Calculated properties

crystal  space group  case  theory  remark  ν_res for phonon scattering [THz]
C  Fd-3m  substitutional Y atom, in the q = -1 charge state  r²SCAN + T-matrix  not checked against measurements  3.8
3C-SiC  F-43m  Zr dopant on a C site, charge q = 0, off-site relaxation of Zr, quasi-interstitial beside the vacant site  r²SCAN + T-matrix  not checked against measurements  2.9
zinc-blende GaAs  F-43m  Sb on Ga's site, charge +1, 1 unpaired electron  PBEsol (partly with r²SCAN force constants) + T-matrix  not checked against measurements; the defect's scattering is probably a little low; a weak resonance can come from the cell's size; leaves out scattering by the defect's spin or reorientation; from a small supercell, whose images affect the defect strongly  1.4
zinc-blende InP  F-43m  Sb on P's site, neutral  HSE06 (partly with r²SCAN force constants) + T-matrix  not checked against measurements  1.6